{"formula": "Q³ α-cristobalite SiO2(101) surface (4.9 SiOH nm⁻²)", "case": "band of the bend of OH bonded to Hf and Si (mixed with the bend of OH bonded to Si; one mode per cell) at the reacting site after the step Hf-O-H* + AlMe3 → Hf-O-AlMe2* + CH4 (earlier: HfCl4 binds at O-H and loses Cl as HCl, then H2O replaces the grafted group's Cl with OH, releasing HCl (three times)), simulation cell of 1.6 nm²", "xc": "PBEsol", "remark": "such values missed their lab check in r2SCAN+rVV10; the product may have lower forms", "band position (harmonic approximation) [cm⁻¹]": 1294}